Calculated properties

CoNi3Cu2 in P2/m
functional: RPA@PBEsol
remark: doubtful: it includes the strain energy of another functional's geometry
E_form: 0.04 eV/atom

AcSr2NaTeSe3 in #6
functional: PBEsol
E_form: -1.78 eV/atom

PbAlMn2 in #107
functional: r²SCAN+rVV10
remark: doubtful: it includes the strain energy of another functional's geometry
E_form: 0.38 eV/atom

PuCs2Br5Cl in #8
functional: PBEsol
E_form: -1.82 eV/atom

Cd2Ba in #227
functional: PBEsol
E_form: -0.29 eV/atom

ordered FeTaTe0.5Se2.5 in #6
functional: r²SCAN
remark: not the ground state; doubtful: it includes the strain energy of another functional's geometry
E_form: -0.62 eV/atom

Ta2Se in #129
functional: rVV10
E_form: -0.39 eV/atom

ordered CdS0.25Se0.5Te0.25 in #38
functional: r²SCAN
E_form: -0.70 eV/atom

Sn9Si in I-4
functional: MACE-MPA-0 (machine-learned potential)
E_form: 0.04 eV/atom

ordered Ga0.25Al0.75P0.5Sb0.5 in #160
functional: SevenNet-0 (machine-learned potential)
E_form: -0.30 eV/atom

ordered ScGa0.5Al1.5 in #166
functional: HSE06
E_form: -0.56 eV/atom

In2ZnGeN4 in #121
functional: r²SCAN+rVV10+SOC
E_form: -0.23 eV/atom

ordered Sr0.5Ca1.5Mg3Ga in #160
functional: LDA
E_form: -0.22 eV/atom

In3Cu3SeS5 in #157
functional: SOGGA
E_form: -0.39 eV/atom

SnCaI4 in #12
functional: OFR2
remark: doubtful: it includes the strain energy of another functional's geometry
E_form: -1.31 eV/atom

AlCu2Pt in #10
functional: rev-vdW-DF2
remark: doubtful: it includes the strain energy of another functional's geometry
E_form: -0.40 eV/atom

PtCo2Fe in #123
functional: RPA@PBEsol
remark: doubtful: it includes the strain energy of another functional's geometry
E_form: -0.18 eV/atom

InAgCa2 in #225
functional: LDA
E_form: -0.45 eV/atom

HfCdN2 in #141
functional: LDA
E_form: -1.03 eV/atom

Rb2K3AgO2Te in Pmm2
functional: r²SCAN+D4
remark: doubtful: it includes the strain energy of another functional's geometry
E_form: -1.12 eV/atom

Ti3Cu3NbTa in #99
functional: r²SCAN
E_form: 0.06 eV/atom

Ga3AlYSr in #160
functional: SevenNet-l3i5 (machine-learned potential)
E_form: -0.46 eV/atom

NbPdGe in P63mc
functional: r²SCAN
E_form: -0.39 eV/atom

Al4Co3Ru in #123
functional: mBEEF
E_form: -0.73 eV/atom